First-principles data

Q: What does DFT-PBE give for neutral antisite Na on the Ti sublattice in tetragonal La1 Na1 O12 Sr2 Ti4 in No. 111 (40-atom cell)?
A: The avg. 1NN radial relaxation around the defect (+ outward, − inward) is 0.168 Å and the max. displacement of host atoms is 0.229 Å.

Task: estimate the DFT-PBEsol result for a neutral Mg-on-Mn antisite (site 2 of 2) in MgMn4O8 in R-3m (26-atom cell).
Answer: avg. 1NN radial relaxation around the defect (+ outward, − inward) 0.060 Å and max. displacement of host atoms 0.069 Å